formula & system & theory & remark & result \\
\hline
low-density amorphous InGaZnO4 (5.53 g/cm³) & Ga atom (neighbours O at 1.91, 1.92, 1.95, 1.97 and 1.99 Å; nearest metal In at 3.09 Å), defect-free, melt-quenched sample 2 & r2SCAN & not checked against measurements; a learned potential made the glass & Ga 1s BE shift (initial state only) vs. mean Ga BE of the defect-free film 0.07 eV \\
Ga2O3 (amorphous) & Ga atom (bonded to 5 O; to 4 O without the defect; 2.32 Å from the defect) at interstitial H (charge +1; as a hydroxyl; nearest metals Ga at 2.3 Å, Ga at 2.3 Å, Ga at 2.8 Å, Ga at 2.8 Å and Ga at 3.2 Å) & r2SCAN & not checked against measurements; a learned potential made the glass; without the cell's charged background, about 0.2 eV higher per unit of positive charge; with the core hole its sign may differ & Ga 1s BE shift (initial state only) vs. mean Ga BE of the defect-free film 0.26 eV; Ga 1s binding energy shift in the initial-state approximation, relative to the same atom without the defect 0.53 eV \\